DFT results

- hydroxylated α-cristobalite SiO2(101) (single silanols, 4.9 OH/nm²), reaction O-Ta(NMe2)4* → O-Ta(NMe2)2(NMeCH2)* + HNMe2 (hydrogen transfer between ligands; following O-H* + Ta(NMe2)5 → O-Ta(NMe2)4* + HNMe2; the grafted Ta is bonded to one O of the surface), 1.63 nm² cell: transition-state theory on HSE06-D3(BJ)//r²SCAN+rVV10 with a ωB97M-V cluster correction (remark: not checked against measurements; a lower path may exist) base-10 logarithm of the rate constant in s⁻¹ for crossing the activation barrier at 100 °C -7.6, base-10 logarithm of the rate constant in s⁻¹ for crossing the activation barrier at 200 °C -3.2, base-10 logarithm of the rate constant in s⁻¹ for crossing the activation barrier at 300 °C -0.4, base-10 logarithm of the rate constant in s⁻¹ for crossing the activation barrier at 400 °C 1.6